## one P atom in Ru(0001) (substitutional site, top surface layer)
RPBE on rescaled rev-vdW-DF2 geometries results
remark: the same calculation in rev-vdW-DF2 missed its lab check on pure metals
substitutional impurity formation energy (μ_P set by gaseous PH3 minus 3/2 H2, μ_Ru by bulk solid Ru): -1.16 eV
seg. energy (ref. like site at depth 4.2 Å, negative favors this site): -1.89 eV

## one bromine atom incorporated on the silicon sublattice in the outermost plane of the silicon-terminated (111) face of CoSi2, bromine relaxes away from the ideal site
BEEF-vdW on rescaled rev-vdW-DF2 geometries results
remark: the same calculation in rev-vdW-DF2 missed its lab check on pure metals; the thin clean slab is slightly more stable with its upper planes slid
substitutional formation energy E_f (μ_Br from gaseous HBr minus 1/2 H2, μ_Si from bulk solid Si): -0.18 eV
seg. energy (ref. like site at depth 6.1 Å, negative favors this site): -3.60 eV

## substitutional Ru at the Nb site 3.3 Å below the Si-terminated NbSi2(10-12) surface
RPBE on rescaled rev-vdW-DF2 geometries results
remark: the same calculation in rev-vdW-DF2 missed its lab check on pure metals
formation energy of substitutional Ru on the Nb site (referenced to the elemental solids): 0.43 eV
seg. energy (ref. like site at depth 4.1 Å, negative favors this site): -0.24 eV

## Al_Co in CoSi(100) (Co/Si-terminated, site depth 0.1 Å)
RPBE on rescaled rev-vdW-DF2 geometries results
remark: the same calculation in rev-vdW-DF2 missed its lab check on pure metals; the clean slab may be magnetic
substitution energy of Al for Co relative to solid Al and ferromagnetic bulk Co: 0.44 eV

## one ruthenium atom incorporated in delta-phase Ni2Si at the silicon lattice site 0.6 Å below the (100) surface terminated by nickel, b < a < c setting
RPBE on rescaled rev-vdW-DF2 geometries results
remark: the same calculation in rev-vdW-DF2 missed its lab check on pure metals; the clean slab may be magnetic
formation energy of substitutional Ru on the Si site (referenced to the elemental solids): 2.72 eV

## Ge in place of one Si atom in the top plane of the Si-terminated MnP-type RhSi(011) surface, b < a < c setting
RPBE on rescaled rev-vdW-DF2 geometries results
remark: the same calculation in rev-vdW-DF2 missed its lab check on pure metals
formation energy of substitutional Ge on the Si site (referenced to the elemental solids): 0.21 eV
seg. energy (ref. like site at depth 4.2 Å, negative favors this site): -0.47 eV

## Si-terminated tetragonal MoSi2(112) with one Mo atom 3.1 Å below the surface replaced by H, H sits at the side of the vacancy, whose formation is included
BEEF-vdW on rescaled rev-vdW-DF2 geometries results
remark: the same calculation in rev-vdW-DF2 missed its lab check on pure metals
substitution energy (H taken from gaseous ½ H2, Mo returned to solid Mo): 3.67 eV
seg. energy (ref. like site at depth 5.0 Å, negative favors this site): -0.56 eV

## single tantalum atom substituted into the copper lattice 3.7 Å beneath the (110) face
rev-vdW-DF2 results
remark: this method missed its lab check on pure metals
formation energy of substitutional Ta on the Cu site (referenced to the elemental solids): 1.19 eV

## Ge in place of one Rh atom in the top plane of the stepped Rh(211) surface
RPBE on rescaled rev-vdW-DF2 geometries results
remark: the same calculation in rev-vdW-DF2 missed its lab check on pure metals
formation energy of substitutional Ge on the Rh site (referenced to the elemental solids): -2.02 eV
seg. energy (ref. like site at depth 4.5 Å, negative favors this site): -1.46 eV

## single gallium atom substituted into the molybdenum lattice 4.6 Å beneath the (100) face
rev-vdW-DF2 results
remark: this method missed its lab check on pure metals; run without spin, though it may be magnetic
substitutional impurity formation energy (μ_Ga set by gaseous GaH3 minus 3/2 H2, μ_Mo by bulk solid Mo): -1.19 eV

## Ti in place of one Ni atom 1.7 Å below the ferromagnetic Ni(100) surface
BEEF-vdW on rescaled rev-vdW-DF2 geometries results
remark: the same calculation in rev-vdW-DF2 missed its lab check on pure metals
substitution energy of Ti for Ni relative to solid Ti and ferromagnetic bulk Ni: -1.62 eV
seg. energy (ref. like site at depth 5.2 Å, negative favors this site): -0.16 eV

## Ni in place of one Ta atom 4.2 Å below the Si-terminated TaSi2(10-12) surface
r²SCAN+rVV10 on rescaled rev-vdW-DF2 geometries results
remark: the same calculation in rev-vdW-DF2 missed its lab check on pure metals
Ni-for-Ta replacement energy (reference states: ferromagnetic solid for Ni, elemental solid for Ta): 2.66 eV

## single germanium atom substituted into the iridium lattice 1.8 Å beneath the (100) face
RPBE on rescaled rev-vdW-DF2 geometries results
remark: the same calculation in rev-vdW-DF2 missed its lab check on pure metals; the real surface reconstructs, unlike this one; metastable, as the impurity lies over 1 eV lower away from the site
formation energy of substitutional Ge on the Ir site (referenced to the elemental solids): 0.43 eV
seg. energy (ref. like site at depth 3.8 Å, negative favors this site): -0.12 eV

## P_Ni in NiSi(111) (Ni/Si-terminated, site depth 0.3 Å), indexed with b < a < c, P off-site after relaxation
BEEF-vdW on rescaled rev-vdW-DF2 geometries results
remark: the same calculation in rev-vdW-DF2 missed its lab check on pure metals
formation energy of substitutional P on the Ni site relative to PH3(g) − 3/2 H2(g) and ferromagnetic Ni(s): 0.19 eV
seg. energy (ref. like site at depth 4.0 Å, negative favors this site): -2.19 eV

## Si in place of one W atom 3.1 Å below the Si-terminated tetragonal WSi2(112) surface, silicon relaxes away from the ideal site
BEEF-vdW on rescaled rev-vdW-DF2 geometries results
remark: the same calculation in rev-vdW-DF2 missed its lab check on pure metals; a host atom moved far off its site
formation energy of substitutional Si on the W site (referenced to the elemental solids): 3.05 eV
seg. energy (ref. like site at depth 5.1 Å, negative favors this site): -0.57 eV

## substitutional Ge at the Mo site 1.5 Å below the Si-terminated Mo3Si(110) surface, germanium relaxes away from the ideal site
BEEF-vdW on rescaled rev-vdW-DF2 geometries results
remark: the same calculation in rev-vdW-DF2 missed its lab check on pure metals
formation energy of substitutional Ge on the Mo site (referenced to the elemental solids): 0.76 eV
seg. energy (ref. like site at depth 4.1 Å, negative favors this site): -0.97 eV